Calculated properties

(210)-oriented ZrRh surface [Pnma], Rh-terminated, with Zr beneath by r²SCAN => specific surface energy 1.73 J/m^2
(100)-oriented C12H12BN8Tl surface [P-1], Tl-terminated, with H beneath by r²SCAN+rVV10 => specific surface energy 0.28 J/m^2
(10-10)-oriented Y3CuSnS7 surface [P63], terminated by half a layer of Cu, with S beneath by r²SCAN => specific surface energy 0.60 J/m^2
(100)-oriented L21 TbAg2In surface, terminated by half a layer of Ag, with TbIn beneath by r²SCAN => specific surface energy 1.23 J/m^2
MnPt3O6 [Cmmm], (100) surface, ending in half a plane of O over half a plane of Pt, half a plane of O and MnPtO2 by r²SCAN => specific surface energy 1.68 J/m^2
(10-12)-oriented BaMg5Bi4 surface [P-3m1], Mg-terminated, with Mg and Bi beneath by r²SCAN+rVV10 => specific surface energy 0.46 J/m^2
EuGe2-type CaSi2 [P-3m1], (10-11) surface, ending in Si over Ca by r²SCAN => specific surface energy 0.80 J/m^2
(001)-oriented ErRuSi surface [Pnma], Er-terminated, with Si beneath by r²SCAN => specific surface energy 1.76 J/m^2
(101)-oriented BaMoO4 surface [I41/amd], O-terminated, with Mo, O and 2 O beneath by r²SCAN => specific surface energy 0.56 J/m^2
(0001)-oriented ε-Ni3N surface, terminated by half a layer of N, with 3 Ni beneath by r²SCAN => specific surface energy 2.01 J/m^2
orthorhombic-I ZrO2 [Pbca], (010) surface, ending in O over Zr, O and O by r²SCAN => specific surface energy 1.87 J/m^2; vs expt.: ZrO2 (phase not stated): mean surface energy = 0.6 J/m²
(010)-oriented Na2MgCl4 surface [Pbam], Cl-terminated, with Na beneath by r²SCAN => specific surface energy 0.32 J/m^2
(110)-oriented cubic Laves phase LuAl2 surface [Fd-3m], terminated by half a layer of Al, with LuAl beneath by r²SCAN => specific surface energy 1.51 J/m^2
(11-2)-oriented MnFeF5 surface [C2/c], terminated by 2 F, with F beneath by r²SCAN+U => specific surface energy 0.40 J/m^2
(021)-oriented Sc3Te surface [Cmcm], Sc-terminated, with ScTe beneath by r²SCAN => specific surface energy 1.05 J/m^2
(112)-oriented CeRh2P2 surface [P4/nmm], Rh-terminated, with P beneath by r²SCAN => specific surface energy 1.07 J/m^2